Calculations on titanium dioxide (TiO₂) [Pna2₁] with PBEsol yield a lowest zone-center optical phonon frequency (negative if imaginary) of 22.75 1/cm, an average high-frequency dielectric constant of 3.207 and a zero-frequency electronic refractive index (directional average) of 1.791. Experiment gives TiO2 (phase not stated) a refractive index of 2.584 (single crystal). Experiment gives TiO2 (rutile, P42/mnm) an electronic permittivity of 7.37 (weighted mean over directions). With PBEsol on HSE06 bands+SOC, we obtain for ScAlN₂ [P4̄m2] a one-third of the trace of the hole mobility tensor at room temperature of 55.27 cm²/(V s), a 300 K ab-plane hole mobility μh of 30.49 cm²/(V s), a hole mobility along the c axis at room temperature of 104.8 cm²/(V s), a μp (∥ strained plane, avg., 300 K) of 67.66 cm²/(V s) and a μh (300 K, perpendicular to the strained plane) of 30.49 cm²/(V s). With r2SCAN, we obtain for TlGeI₃ [R3̄] (constrained to the TlSnI₃ lattice) a computed smallest direct gap of 2.944 eV. With TPSS, we obtain for Ge₃As₄ [P4̄3m] a cell volume per atom of 23.7 Å³ per atom. With PBEsol, we obtain for KCsMg₂P₂ [P4mm] a lowest zone-center optical phonon frequency (negative if imaginary) of 73.33 1/cm, a directionally averaged lattice thermal conductivity κL at room temperature of 2.726 W/m-K, a basal-plane (⊥ c) lattice thermal conductivity at room temperature of 3.708 W/m-K, a c-axis component of the lattice thermal conductivity tensor at room temperature of 0.761 W/m-K and a directionally averaged lattice thermal conductivity at room temperature without isotope scattering of 2.752 W/m-K. Calculations on Pt₂Se₃Te [P3m1] (uniaxially strained by -1% along [11̄00]) with optPBE-vdW yield an electronic density of states near the Fermi level (within about 0.2 eV) of 0.299 states/eV per atom, an E(ε) − E(0) of 0.722 meV/atom and a tension-positive uniaxial stress of -0.991 GPa. Calculations on Mg₃Zn₂Te₅ [I4̄m2] (uniaxially strained by +2.25% along [001]) with PBEsol (remark: doubtful: two programs disagree under PBEsol) yield a lowest zone-center optical phonon frequency (negative if imaginary) of 31.47 1/cm and a birefringence Δn (ne − no) of -0.025. With PBEsol, we obtain for Sc2ZrGaN [P4/mmm] an in-plane ρ0 × λ (⊥ c) of 16.30 10⁻¹⁶ Ω m², a product of resistivity and electron mean free path along the c direction of 14.18 10⁻¹⁶ Ω m², a νH of 0.221, a polycrystalline longitudinal elastic wave velocity vl of 6.900 km/s, a shear sound speed (polycrystalline) of 4.130 km/s and an elastic Debye temperature θD of 534.8 K. Calculations on LuCoC₂ [Amm2] with PBEsol yield a cell volume per atom of 11.0 Å³ per atom. With WC, we obtain for Au₂ZnSnS₃Te [Cm] (constrained to the Au₂CdSnS₃Te lattice) an electronic density of states near the Fermi level (within about 0.2 eV) of 0.261 states/eV per atom. With r2SCAN+D3(BJ), we obtain for YSO [Cmce] a conduction-band effective mass of 0.54 m0. With r2SCAN, we obtain for MgCdSe2 [P-4m2] an εs of 8.2. With LDA, we obtain for In₂GaN₂As [P3m1] (remark: without LO-TO splitting) a maximum zone-center phonon frequency (no LO-TO splitting) of 596 1/cm. Calculations on beta-aluminum titanate (uniaxially strained by +1% along [001]) with r2SCAN yield an E(ε) − E(0) of 0.711 meV/atom and a tension-positive uniaxial stress of 2.213 GPa. With PET-OMat-S (machine-learned potential), we obtain for Pb₂Zn₃S₂Se₃ [R3m] a cell volume per atom of 27.7 Å³ per atom. With r2SCAN, we obtain for Mg₂SeTe [R3̄m] ((0001) biaxial strain, ε = -0.8%) a computed bandgap of 0.96 eV. Calculations on Si₄GeSn₃ [Cmm2] ((001) biaxial strain, ε = +3%) with r2SCAN yield a cell volume per atom of 26.4 Å³ per atom. Calculations on zinc selenide (ZnSe) [P3m1] (constrained to the ZnS lattice) with HSE06 yield a computed smallest direct gap of 3.181 eV. When unstrained ZnSe (zincblende, F-43m) is measured, the band gap is 2.82 eV (direct). Calculations on Pb₃PtS₇Te [R3m] with r2SCAN yield a cell volume per atom of 26.9 Å³ per atom. Calculations on LaY₂In₃ [P4/mmm] with HSE06 (remark: without LO-TO splitting) yield a maximum zone-center phonon frequency (no LO-TO splitting) of 146 1/cm. Calculations on CuSiSO₂ [Pmc2₁] with vdW-DF-C09 yield an electronic density of states near the Fermi level (within about 0.2 eV) of 0.456 states/eV per atom. Calculations on MnFe₂Ge₃ [Cmmm] with HSE03 yield an electronic density of states near the Fermi level (within about 0.2 eV) of 0.332 states/eV per atom, a spin polarization near the Fermi level of -0.24 % and a maximum site-projected spin moment of 3.684 μB. Calculations on Si2CGe [Pmm2] (-2.25% uniaxial strain along [010]) with optB86b-vdW (remark: doubtful) yield an E(ε) − E(0) of 4.155 meV/atom. Calculations on MgCd2Zn3S6 [Pmm2] with r2SCAN yield a hole effective mass (harmonic mean over directions) of 0.527 m0.